Simulation summary

Q: What does r2SCAN give for Mo$_{3}$Fe$_{3}$Ge$_{2}$ [R32, rhombohedral]?
A: The density is 8.989 g/cm³, the mean distance to the nearest neighbour is 2.457 Å, the lattice constant a is 6.808 Å, the lattice constant c is 8.293 Å, the mean distance from Fe to its 14 nearest neighbours is 2.793 Å and the mean distance from Mo to its 14 nearest neighbours is 2.794 Å.

Q: What does r2SCAN give for InLiNa$_{4}$O$_{4}$ [C2, monoclinic]?
A: The density is 3.213 g/cm³, the mean distance to the nearest neighbour is 2.141 Å, the lattice constant a is 5.400 Å, the lattice constant b is 10.55 Å, the lattice constant c is 5.237 Å and the β of the conventional cell is 105.9 °.